First-principles data

At the TASK level, Mg$_2$PbSnSe$_2$Te$_2$ in P3m1 (-3% (0001) biaxial strain) shows an onset energy of strong light absorption (abs. coeff. 10/μm) of 3.009 eV, a R(589 nm) of 22.67 %, a real part of the complex refractive index at 589 nm of 2.818, an Im(ñ) at 589 nm of 0.000, a real part of the complex refractive index at 193 nm of 1.123 and an Im(ñ) at 193 nm of 1.737.
According to HSE06 hybrid DFT, SnMnNa2Te4 in P-4, no. 81 (remark: doubtful: the result may have an error that comes from the set-up or the analysis) has an onset energy of strong light absorption (abs. coeff. 10/μm) of 1.616 eV.
At the DFT (PBEsol) level, cotunnite HfO2 in Pnma (+2% uniaxial strain along [010]) shows an onset energy of strong light absorption (abs. coeff. 10/μm) of 5.078 eV, a R(589 nm) of 18.05 %, a real part of the complex refractive index at 589 nm of 2.477, an Im(ñ) at 589 nm of 0.000, a real part of the complex refractive index at 193 nm of 3.220 and an Im(ñ) at 193 nm of 1.069. In experiments on unstrained HfO2 (phase not stated), the refractive index is 1.95 (infrared).
At the HSE06 hybrid DFT level, MgCu2F8 in I422 shows an onset energy of strong light absorption (abs. coeff. 10/μm) of 3.819 eV, a R(589 nm) of 6.896 %, a real part of the complex refractive index at 589 nm of 1.712, an Im(ñ) at 589 nm of 0.000, a real part of the complex refractive index at 193 nm of 1.224 and an Im(ñ) at 193 nm of 1.231.
According to HSE06 hybrid DFT, Zn3HgSe2Te2 in Amm2 has an onset energy of strong light absorption (abs. coeff. 10/μm) of 2.780 eV, a R(589 nm) of 23.25 %, a real part of the complex refractive index at 589 nm of 2.844, an Im(ñ) at 589 nm of 0.218, a real part of the complex refractive index at 193 nm of 1.997 and an Im(ñ) at 193 nm of 2.216.
At the DD-r2SCANH level, Föppl-structure dilithium peroxide (uniaxially strained by -1.5% along [1-100]) shows an onset energy of strong light absorption (abs. coeff. 10/μm) of 7.482 eV, a R(589 nm) of 4.942 %, a real part of the complex refractive index at 589 nm of 1.572, an Im(ñ) at 589 nm of 0.000, a real part of the complex refractive index at 193 nm of 1.748 and an Im(ñ) at 193 nm of 0.001.
According to HSE06 hybrid DFT, AgSr$_2$O$_2$Br in R-3m has an onset energy of strong light absorption (abs. coeff. 10/μm) of 4.491 eV, a R(589 nm) of 9.959 %, a real part of the complex refractive index at 589 nm of 1.922, an Im(ñ) at 589 nm of 0.000, a real part of the complex refractive index at 193 nm of 1.371 and an Im(ñ) at 193 nm of 0.683.
According to DFT (PBEsol), CsRbK2Sr4Bi4 in I4mm (-0.8% biaxial strain in the (001) plane) has an onset energy of strong light absorption (abs. coeff. 10/μm) of 1.719 eV, a R(589 nm) of 36.57 %, a real part of the complex refractive index at 589 nm of 3.760, an Im(ñ) at 589 nm of 1.026, a real part of the complex refractive index at 193 nm of 0.735 and an Im(ñ) at 193 nm of 1.123.
According to r2SCAN meta-GGA, AlCu$_2$BS$_4$ in Aem2 has an onset energy of strong light absorption (abs. coeff. 10/μm) of 2.708 eV, a R(589 nm) of 26.06 %, a real part of the complex refractive index at 589 nm of 3.084, an Im(ñ) at 589 nm of 0.057, a real part of the complex refractive index at 193 nm of 2.846 and an Im(ñ) at 193 nm of 1.322.
At the HSE06 hybrid DFT level, CrAgLiO$_4$ in I-4 shows an onset energy of strong light absorption (abs. coeff. 10/μm) of 3.466 eV, a R(589 nm) of 11.41 %, a real part of the complex refractive index at 589 nm of 2.020, an Im(ñ) at 589 nm of 0.000, a real part of the complex refractive index at 193 nm of 1.921 and an Im(ñ) at 193 nm of 0.689.
According to DFT (PBEsol), ZnO in P3m1 (+1.2% biaxial strain in the (0001) plane) has an onset energy of strong light absorption (abs. coeff. 10/μm) of 2.566 eV, a R(589 nm) of 14.06 %, a real part of the complex refractive index at 589 nm of 2.111, an Im(ñ) at 589 nm of 0.384, a real part of the complex refractive index at 193 nm of 2.069 and an Im(ñ) at 193 nm of 0.671. As measured, unstrained ZnO (zincite, P63mc) has a refractive index of 2.013 (at 589 nm).
According to mBJ, AlGa$_2$N$_2$P in Imm2 has an onset energy of strong light absorption (abs. coeff. 10/μm) of 3.869 eV, a R(589 nm) of 19.18 %, a real part of the complex refractive index at 589 nm of 2.558, an Im(ñ) at 589 nm of 0.013, a real part of the complex refractive index at 193 nm of 2.644 and an Im(ñ) at 193 nm of 1.726.
At the r2SCAN+rVV10 level, PbHgS in P3m1 shows an onset energy of strong light absorption (abs. coeff. 10/μm) of 1.473 eV, a R(589 nm) of 45.57 %, a real part of the complex refractive index at 589 nm of 4.547, an Im(ñ) at 589 nm of 1.627, a real part of the complex refractive index at 193 nm of 0.878 and an Im(ñ) at 193 nm of 1.840.
At the DFT (PBEsol) level, TlLi$_2$AsS$_4$ in I-42m (+1% (100) biaxial strain) shows an onset energy of strong light absorption (abs. coeff. 10/μm) of 2.621 eV, a R(589 nm) of 25.50 %, a real part of the complex refractive index at 589 nm of 3.017, an Im(ñ) at 589 nm of 0.250, a real part of the complex refractive index at 193 nm of 1.679 and an Im(ñ) at 193 nm of 2.031.
According to HSE12s, Cu$_2$BeGeS$_4$ in I-4 (-1.5% (001) biaxial strain) has an onset energy of strong light absorption (abs. coeff. 10/μm) of 3.231 eV, a R(589 nm) of 21.76 %, a real part of the complex refractive index at 589 nm of 2.749, an Im(ñ) at 589 nm of 0.000, a real part of the complex refractive index at 193 nm of 2.815 and an Im(ñ) at 193 nm of 1.061.
At the HSE06 hybrid DFT level, GaCd$_2$CuTe$_4$ in Pmn2$_1$ shows an onset energy of strong light absorption (abs. coeff. 10/μm) of 2.370 eV, a R(589 nm) of 27.64 %, a real part of the complex refractive index at 589 nm of 3.183, a real part of the complex refractive index at 193 nm of 1.805 and an Im(ñ) at 193 nm of 2.250.
According to revTPSS, AlScGa$_4$Y$_2$N$_8$ in Amm2 (uniaxially strained by -3% along [001]) has an onset energy of strong light absorption (abs. coeff. 10/μm) of 3.087 eV, a R(589 nm) of 24.18 %, a real part of the complex refractive index at 589 nm of 2.931, an Im(ñ) at 589 nm of 0.108, a real part of the complex refractive index at 193 nm of 2.043 and an Im(ñ) at 193 nm of 1.920.
At the DFT (PBEsol) level, Si$_2$C$_3$ in C2/m shows an onset energy of strong light absorption (abs. coeff. 10/μm) of 2.400 eV, a R(589 nm) of 32.90 %, a real part of the complex refractive index at 589 nm of 3.667, an Im(ñ) at 589 nm of 0.278, a real part of the complex refractive index at 193 nm of 2.922 and an Im(ñ) at 193 nm of 2.359.
At the AM05 level, SiGe in P-4m2 shows an onset energy of strong light absorption (abs. coeff. 10/μm) of 1.854 eV, a R(589 nm) of 47.81 %, a real part of the complex refractive index at 589 nm of 5.215, an Im(ñ) at 589 nm of 1.159, a real part of the complex refractive index at 193 nm of 0.740 and an Im(ñ) at 193 nm of 2.619.
At the DFT (PBEsol) level, AlAgGeS$_4$ in P1 (remark: doubtful: it relaxed to a cell whose proportions differ from the given one's by over 8%) shows an onset energy of strong light absorption (abs. coeff. 10/μm) of 2.343 eV, a R(589 nm) of 24.91 %, a real part of the complex refractive index at 589 nm of 2.955, an Im(ñ) at 589 nm of 0.317, a real part of the complex refractive index at 193 nm of 2.290 and an Im(ñ) at 193 nm of 1.790.
According to DFT (PBEsol), trirutile zinc tantalate (+0.5% (100) biaxial strain) has an onset energy of strong light absorption (abs. coeff. 10/μm) of 3.449 eV, a R(589 nm) of 19.58 %, a real part of the complex refractive index at 589 nm of 2.587, an Im(ñ) at 589 nm of 0.000, a real part of the complex refractive index at 193 nm of 1.604 and an Im(ñ) at 193 nm of 1.271.
According to AK13, β-plumbous oxide in Pbcm (uniaxially strained by -1% along [010]) has an onset energy of strong light absorption (abs. coeff. 10/μm) of 3.509 eV, a R(589 nm) of 18.16 %, a real part of the complex refractive index at 589 nm of 2.485, an Im(ñ) at 589 nm of 0.000, a real part of the complex refractive index at 193 nm of 2.054 and an Im(ñ) at 193 nm of 1.415. In the lab, unstrained PbO (massicot, Pbcm) shows a refractive index of 2.51 (at 589 nm).
At the HSE06 hybrid DFT level, Sb$_2$S$_3$ (diantimony trisulfide) in R-3c (under 1 GPa pressure) shows an onset energy of strong light absorption (abs. coeff. 10/μm) of 2.416 eV, a R(589 nm) of 31.46 %, a real part of the complex refractive index at 589 nm of 3.554, an Im(ñ) at 589 nm of 0.045, a real part of the complex refractive index at 193 nm of 1.745 and an Im(ñ) at 193 nm of 2.261. When Sb2S3 (amorphous) at ambient pressure is measured, the refractive index is 2.943 (at 800 nm, ellipsometry).
At the LAK level, CaSbO3 in R-3 (+4.5% shear strain between [11-20] and [0001]) shows an onset energy of strong light absorption (abs. coeff. 10/μm) of 2.801 eV, a R(589 nm) of 17.06 %, a real part of the complex refractive index at 589 nm of 2.407, an Im(ñ) at 589 nm of 0.000, a real part of the complex refractive index at 193 nm of 2.015 and an Im(ñ) at 193 nm of 1.032.
According to DFT (PBEsol), MgC2 in P42/mnm (+1.6% biaxial strain in the (001) plane) has an onset energy of strong light absorption (abs. coeff. 10/μm) of 4.451 eV, a R(589 nm) of 15.56 %, a real part of the complex refractive index at 589 nm of 2.303, an Im(ñ) at 589 nm of 0.000, a real part of the complex refractive index at 193 nm of 1.718 and an Im(ñ) at 193 nm of 1.928.
At the HLE17 level, AlKSe$_2$ in I4/mcm (-1.2% (001) biaxial strain) shows an onset energy of strong light absorption (abs. coeff. 10/μm) of 4.428 eV, a R(589 nm) of 13.68 %, a real part of the complex refractive index at 589 nm of 2.174, an Im(ñ) at 589 nm of 0.000, a real part of the complex refractive index at 193 nm of 2.636 and an Im(ñ) at 193 nm of 1.650.
At the r2SCAN meta-GGA level, Zn$_2$Pb$_2$SeTe$_3$ in P-4m2 shows an onset energy of strong light absorption (abs. coeff. 10/μm) of 1.643 eV, a R(589 nm) of 36.79 %, a real part of the complex refractive index at 589 nm of 3.828, an Im(ñ) at 589 nm of 0.956, a real part of the complex refractive index at 193 nm of 1.338 and an Im(ñ) at 193 nm of 1.702.
At the HSE06 hybrid DFT level, ZnTe (zinc telluride) in P4$_2$/mnm shows an onset energy of strong light absorption (abs. coeff. 10/μm) of 3.380 eV, a R(589 nm) of 22.62 %, a real part of the complex refractive index at 589 nm of 2.814, an Im(ñ) at 589 nm of 0.002, a real part of the complex refractive index at 193 nm of 2.176 and an Im(ñ) at 193 nm of 2.262. Experimentally, ZnTe (cubic, F-43m) has a refractive index of 2.719 (at 2000 nm).
At the HSE06 hybrid DFT level, CdAg$_2$SiS$_2$Se$_2$ in C2 (-0.8% (001) biaxial strain) shows an onset energy of strong light absorption (abs. coeff. 10/μm) of 3.398 eV, a R(589 nm) of 19.52 %, a real part of the complex refractive index at 589 nm of 2.577, an Im(ñ) at 589 nm of 0.111, a real part of the complex refractive index at 193 nm of 2.243 and an Im(ñ) at 193 nm of 1.459.
According to TASK, MgB2GeO6 in R-3 has an onset energy of strong light absorption (abs. coeff. 10/μm) of 7.647 eV, a R(589 nm) of 6.223 %, a real part of the complex refractive index at 589 nm of 1.665, an Im(ñ) at 589 nm of 0.000, a real part of the complex refractive index at 193 nm of 1.859 and an Im(ñ) at 193 nm of 0.000.
At the HSE06 hybrid DFT level, HgPb$_2$O$_2$Cl$_2$ in C2/m ((010) plane strained biaxially by +2.4%, remaining dimensions unchanged) shows an onset energy of strong light absorption (abs. coeff. 10/μm) of 4.079 eV, a R(589 nm) of 14.54 %, a real part of the complex refractive index at 589 nm of 2.232, an Im(ñ) at 589 nm of 0.000, a real part of the complex refractive index at 193 nm of 2.199 and an Im(ñ) at 193 nm of 1.293.
At the sX-LDA level, SbInO$_3$ in Pnma shows an onset energy of strong light absorption (abs. coeff. 10/μm) of 3.380 eV, a R(589 nm) of 16.64 %, a real part of the complex refractive index at 589 nm of 2.378, an Im(ñ) at 589 nm of 0.000, a real part of the complex refractive index at 193 nm of 2.437 and an Im(ñ) at 193 nm of 1.304.